First-principles data

We ran RPBE ΔSCF on r2SCAN+rVV10 geometries on an F atom (bonded to Ti) of intact adsorbed TiF4 on adsorbate-free Rh(111) (1.01 nm⁻² coverage) (remark: not checked against measurements) and found that its chemical shift of the fluorine 1s binding energy relative to fluorine bonded to titanium in TiF₄ vapour, corrected by adding the work function of the adsorbate-free surface is -3.87 eV.

We ran HSE06 (partly with r2SCAN force constants) + T-matrix and Boltzmann transport on O on Ge's site in zinc-blende GeSi (F-43m) (ordered model, neutral, O relaxed off the site, like an interstitial beside a vacancy, 1e20 defects/cm³) (remark: the same calculation in r2SCAN missed its lab check; from a small supercell, whose images affect the defect strongly; the real, disordered material conducts heat much less well) and found that its κL (300 K, defect mass perturbation only) is 89.6 W/(m·K) and its lattice thermal conductivity κL at room temperature including only the force-constant perturbation of the defect is 33.2 W/(m·K).

When gaseous ReO3(OMe) (name: methoxotrioxorhenium) is calculated with r2SCAN-D4//ωB97X-D3(BJ) (remark: not checked against measurements), the vertical IP is 11.28 eV, the first adiabatic ionization energy is 11.01 eV, the vertical EA is 0.69 eV, the electron affinity E(optimized neutral) − E(optimized anion) is 1.26 eV and the vertical electron detachment energy of the anion is 1.96 eV.

When the reaction Ru(tmm)(CO)3 → Ru(tmm)(CO)2* + CO (Ru(tmm)(CO)3 = tricarbonyl(trimethylenemethane)ruthenium) at a full inhibitor layer of 3-hexyne (bound by hexyne + H* → C6H11*; 2.7 per nm²), less one molecule per cell, on OH-terminated amorphous TiO₂ (4.1 OH nm⁻²) (surface cell area 1.46 nm², p = 10 Pa) is calculated with transition-state theory on rev-vdW-DF2//r2SCAN+rVV10 (remark: not checked against measurements; an unconfirmed saddle; one patch of a glass that a learned potential made; with estimated vibrations), the base-10 logarithm of the unimolecular rate constant from the adsorbed state in s⁻¹ at 250 °C is -3.0.

When the gas-phase dissociation InO(OH) → InO + OH is calculated with ωB97M-V//ωB97X-D3(BJ) (remark: not checked against measurements), the BDE(0 K) is 2.87 eV.

When a vacancy–F defect pair (V_Si–F_C) in 4H-SiC (4H polytype, charge 0, spin 1/2, on the hexagonal site of C and the quasi-cubic site of Si, about C1 symmetry, nucleus: Si with 4 C at 1.83 to 1.90 Å, 1.83 Å from the atom with the most spin, the 3rd highest in isotropic coupling's size of 3 such) is calculated with r2SCAN on HSE06 geometries, the integrated spin magnetization in the atom's Voronoi volume is 0.011 electrons.

When substitutional As on the Zn site in wurtzite ZnO (charge +2, spin 1/2, about C3v symmetry, nucleus: Zn with 4 O at 1.96 to 1.99 Å, 5.63 Å from the atom with the most spin, mean of 3 alike) is calculated with PBEsol on HSE06 geometries (remark: this charge is never the stable one; the isotropic part lacks core polarization), the ⁶⁷Zn isotropic hyperfine interaction A_iso is 1.52 MHz and the ⁶⁷Zn dipolar hyperfine coupling T (A∥ = a_iso + 2T) is 0.11 MHz.

When RuO₄(ads) on clean Ir(111) (coverage 0.98 per nm², reacted: split into RuO3 (on Ir) and O (on Ir), 1 Ru-O bond opened) is calculated with vdW-DF2 (remark: the same calculation in r2SCAN+rVV10 missed its lab check; other products may be lower), the reactive adsorption energy from the gas (negative if exothermic) is -2.61 eV.